First-principles data

At the HSE06 level, a Ta atom occupying a C lattice site (TaC) in 4H-silicon carbide [P63mc] (4H phase, k site of the C sublattice, net charge +1, with off-center relaxation of Ta) (remark: from a small supercell, whose images affect the defect strongly) shows a length of each of the 3 shortest Ta–Si contacts, counting neighbors of Ta and of its unrelaxed position of 2.28 Å, a Ta–Si bond-stretching force constant k (3 closest Si among the neighbours of Ta and of its original site) of 20.6 eV/Å², an interatomic distance between Ta and the closest of the carbon atoms neighboring it or its unrelaxed position of 2.36 Å, a Ta–C stretching force constant for the nearest C among the neighbors of Ta and of its initial site of 6.3 eV/Å², a length of each of the 2nd through 3rd shortest Ta–C contacts, counting neighbors of Ta and of its unrelaxed position of 2.37 Å and a Ta–C stretching force constant for the 2nd to 3rd nearest C atoms among the neighbors of Ta and of its initial site of 5.2 eV/Å².

At the HSE06 level, a Ta atom occupying a Si lattice site (TaSi) in zinc blende Ge0.5Si0.5 (ordered model, q = +1, Ta relaxed off-site, interstitial–vacancy-like geometry) (remark: from a small supercell, whose images affect the defect strongly) shows an interatomic distance between Ta and the closest of the silicon atoms neighboring it or its unrelaxed position of 2.49 Å, a Ta–Si stretching force constant for the nearest Si among the neighbors of Ta and of its initial site of 8.9 eV/Å², a length of each of the 2nd through 3rd shortest Ta–Si contacts, counting neighbors of Ta and of its unrelaxed position of 2.59 Å, a Ta–Si stretching force constant for the 2nd to 3rd nearest Si atoms among the neighbors of Ta and of its initial site of 5.6 eV/Å², a length of each of the 2 shortest Ta–Ge contacts, counting neighbors of Ta and of its unrelaxed position of 2.59 Å and a Ta–Ge bond-stretching force constant k (2 closest Ge among the neighbours of Ta and of its original site) of 6.5 eV/Å².